DFT results

formula & symmetry & case & functional & result \\
\hline
orthorhombic Nb2PtAl3 & Cmmm, #65 & (001)-plane biaxial strain: +2% & r2SCAN meta-GGA & volume 16 A^3/atom \\
ReCu4In & F-43m & on the lattice of MnCu4In & DFT (PBEsol) & average nearest-neighbor distance 2.554 Å; average distance from the Re site to its 16 nearest neighbors 2.872 Å \\
trigonal GeSn2Se2Te & P3m1, #156 & - & r2SCAN meta-GGA & ΔHf -0.3 eV atom⁻¹ \\
Zr2SiAsTe2 & P-4m2 & +0.75% biaxial strain in the (001) plane & HSE06+D3(BJ) & theoretical bandgap 0.0 eV \\